| Crystal | Space group | System | Theory | Remark | Surface energy γ [J/m2] |
|---|---|---|---|---|---|
| Bi3In3S8 | R-3m | (0001) surface | r2SCAN+rVV10 | - | 0.25 |
| hafnium cobalt silicide HfCoSi | No. 62 | (101) facet | DFT (r2SCAN) | - | 2.18 |
| (110)-oriented η-Zn2Ti4N surface | - | - | DFT (r2SCAN) | - | 2.11 |
| lanthanum magnesium nitride La3MgN | No. 221 | (100) facet | DFT (PBEsol) | - | 0.78 |
| anhydrite (CaSO4) | No. 63 | (001) facet | DFT (r2SCAN) | - | 0.43 |
| (40-1)-oriented intermetallic Fe5Pd7 surface | No. 12 | - | DFT (r2SCAN) | - | 1.65 |
| cadmium beryllium telluride CdBeTe2 | No. 33 | (010) facet, another termination | r2SCAN+rVV10 | - | 0.42 |
| (321)-oriented Ag5Li8 γ-brass surface | - | - | DFT (r2SCAN) | - | 0.72 |
| HfNiSi2 | P4/nmm | (001) surface, another cut, no spin | DFT (r2SCAN) | - | 2.19 |
| molybdenum cobalt boride Mo2CoB2 | No. 71 | (010) facet, spin-unpolarized | DFT (r2SCAN) | - | 3.42 |
| (10-1)-oriented intermetallic La2Ni7Al3 surface | No. 10 | spin-unpolarized | r2SCAN+rVV10 | - | 1.70 |
| (110)-oriented Ti6ON2 surface | No. 58 | - | DFT (r2SCAN) | - | 2.43 |
| (210)-oriented intermetallic Nb6FeRh surface | No. 200 | - | DFT (r2SCAN) | - | 2.63 |
| (11-20)-oriented Ga3O7As surface | No. 160 | - | DFT (r2SCAN) | - | 1.71 |
| bismuth molybdenum oxide BiMoO4 | No. 33 | (010) facet | DFT (r2SCAN) | - | 0.54 |
| (02-21)-oriented intermetallic Ca2Pd3Cu surface | No. 166 | - | DFT (r2SCAN) | - | 1.20 |
| Ba7Sn(BO3)6 | R-3 | (3-2-12) surface | DFT (r2SCAN) | - | 0.81 |
| MgZn3O4 | Pmc21 | (120) surface | DFT (r2SCAN) | - | 1.20 |
| palladium sulfide Pd3S4 | No. 227 | (311) facet | DFT (r2SCAN) | - | 0.77 |
| (211)-oriented η-Ni2Nb4C surface | - | spin-unpolarized | DFT (r2SCAN) | - | 2.83 |
| lanthanum molybdenum oxide La2MoO6 | No. 142 | (102) facet | r2SCAN+rVV10 | - | 0.99 |
| (100)-oriented intermetallic Ba2MgAl7 surface | No. 115 | - | r2SCAN+rVV10 | - | 0.98 |
| (211)-oriented intermetallic Sc4CoRu3 surface | No. 139 | - | DFT (r2SCAN) | - | 2.06 |
| magnesium mercury ruthenium sulfide Mg3Hg12RuS16 | No. 217 | (101) facet | DFT (r2SCAN) | - | 0.34 |
| mercury cadmium manganese telluride Hg8Cd3MnTe12 | No. 1 | (100) facet | r2SCAN+rVV10 | - | 0.34 |
| (010)-oriented PaSbO5 surface | No. 64 | - | DFT (r2SCAN) | may be polar | 1.42 |
| cesium platinum telluride CsPt2Te3 | No. 166 | (0001) facet | r2SCAN+rVV10 | - | 0.18 |
| (013)-oriented intermetallic Mn3Fe9Co surface | No. 1 | - | DFT (r2SCAN) | - | 2.35 |
| (001)-oriented intermetallic Ti3Re2Ni surface | No. 123 | spin-unpolarized | DFT (r2SCAN) | - | 2.26 |
| strontium magnesium nitride SrMg2N2 | No. 164 | (0001) facet | r2SCAN+rVV10 | - | 1.19 |
| (112)-oriented intermetallic VZn2Al surface | No. 123 | - | DFT (r2SCAN) | - | 1.76 |
| (001)-oriented La5SbTe4 surface | No. 139 | - | r2SCAN+rVV10 | - | 0.56 |